DFT results

| Formula | System | Functional | Average Ru–Ru bond distance to the substrate before the kick [Å] | Mean Ru-O bond length between it and the substrate before the kick [Å] | Atoms-in-molecules (AIM) charge on the kicked Ru before the impulse [e] | Mean Bader charge on the bonded O neighbors before the kick [e] | Mean Bader charge on the bonded Ru neighbors before the kick [e] |
|---|---|---|---|---|---|---|---|
| ruthenium (0001) (clean starting surface, added oxygen coverage 7.9 nm⁻²) | recoil ejection of Ru from the surface, Ru launched straight out along the surface normal, 9×Ru-Ru + 2×Ru-O bonds, 1.16 Å under the highest atom, A = 0.76 nm², T = 0 K | r²SCAN | 2.69 | 2.00 | 0.47 | -0.79 | 0.23 |